Simulation summary

compound, space group, system, method, remark, CBM effective mass [m₀], experiment
CuPt-ordered In0.5Ga0.5P, R3m, +3% equibiaxial strain in (0001), DFT-PBEsol, -, 0.09, "In0.5Ga0.5P (partially ordered, R3m): electron mass 0.08 m_e (film, from linear shift of interface free-electron to acceptor line in GaAs/In0.5Ga0.5P heterostructure, magneto-photoluminescence)"
LuYSi2O7, C2, -1.6% equibiaxial strain in (001), vdW-DF2, -, 0.50, -
ordered Ge0.2Si0.8C, R3m, -, PW91, -, 0.38, -
ordered W0.5Mo0.5SeTe, P-6m2, "+2.25% [1-100] uniaxial strain, lateral dimensions fixed", LAK, -, 0.46, -
SnSrO3, Pm-3m, under an applied pressure of 20 GPa, DFT-PBEsol, -, 0.26, -
3R-MoSe2, R3m, -, rev-vdW-DF2, -, 0.63, MoSe2 (P63/mmc): electron mass 0.8 m_e (monolayer)
LiBeAs, P4/nmm, -1% uniaxial strain along [100], WC, -, 0.29, -
Ti2HfPb3O9, Pmm2, -, DFT-PBEsol, doubtful, 1.11, -
ordered Hf0.5Ti0.5Cl4, P2, -, DFT (LDA), doubtful, 4.43, -
ordered In0.5Ga0.5AlSe3, R3, -, DFT-PBEsol, doubtful: the gap is so narrow that the bands may be inverted, 0.05, -
SrPbTi2O6, I4mm, -, PBE+U, doubtful, 0.79, -
SnTiBa2O6, Amm2, under uniaxial strain of +2.4% in the [001] direction, PBEsol+U, -, 0.36, -
Sc3LuO6, R3, -, revPBE, -, 1.97, -
BiPF10, P-1, -, PBE+D3, -, 1.73, -
SnZrBa2O6, P4/mmm, +1.2% equibiaxial strain in (001), DFT (r2SCAN), -, 0.32, -
Zr2Br5Cl3, P1, +2.4% biaxial strain in the (010) plane, GLLB-SC, doubtful, 4.07, -
PbHgTe2, P3m1, -, DFT (LDA), doubtful: the gap is so narrow that the bands may be inverted, 0.26, -
K2WO4, C2/m, -, DFT (r2SCAN), -, 2.11, -
BiLiTe2, R-3m, -, PW91, -, 0.16, -
Mg2IBr3, -, sheet, DFT (r2SCAN), -, 0.33, -
RbCdScN2, P-4m2, -, DFT-PBE, -, 0.25, -
SbTaCl8, Cmmm, at 0.5 GPa, optB88-vdW, -, 0.56, -
ordered Sn0.5Ge0.5Se, Pmc2_1, under uniaxial strain of +2% in the [100] direction, GLLB-SC, doubtful, 0.23, -
YScGaN3, Imm2, on the lattice of YScAlN3, DFT-PBEsol, -, 0.33, -
Al2Ga4As5Sb, Pm, -, DFT-PBEsol, doubtful: the gap is so narrow that the bands may be inverted, 0.03, -
WMoO6, Cmm2, at 9 GPa, DFT (r2SCAN), doubtful, 0.38, -
K2NaScF6, P4/mmm, "+1.6% biaxial strain in the (110) plane, other dimensions held", DFT (LDA), doubtful, 4.43, -
AuCuHgI4, P222, -, DFT-PBEsol, -, 0.15, -
TiZrN2O, Cc, "(001) in-plane biaxial strain of -3%, no out-of-plane cell relaxation", DFT-PBE, -, 1.03, -
HgPbS2, P-4m2, -, DFT (r2SCAN), -, 0.28, -
Ge2N2O, Cmc2_1, +1% equibiaxial strain in (001), MS2, -, 0.30, -
ZrSc2SiO7, Cm, -, DFT-PBE, -, 2.17, -